When dissociative electron attachment to gas-phase WO$_2$F yielding WO$_2$⁻ + F is calculated with ωB97M-V//ωB97X-D3(BJ) (remark: not checked against measurements), the thermodynamic threshold (T = 0 K) is 4.07 eV. When the gas-phase dissociative ionization e⁻ + GeHMe2Cl → GeHMe2 + Cl⁺ + 2 e⁻ is calculated with r2SCAN-D4//ωB97X-D3(BJ) (remark: not checked against measurements), the thermodynamic threshold (T = 0 K) is 17.36 eV. We ran CCSD(T)//ωB97X-D3(BJ) on the gas-phase dissociative electron attachment e⁻ + CFClBrI → CClBrI⁻ + F (remark: not checked against measurements) and found that its thermodynamic threshold (T = 0 K) is 2.03 eV. When the gas-phase dissociative ionization e⁻ + ZrEtCl → ZrEt + Cl⁺ + 2 e⁻ is calculated with r2SCAN-D4//ωB97X-D3(BJ) (remark: not checked against measurements; a ground state's spin is unsure), the thermodynamic threshold (T = 0 K) is 18.50 eV.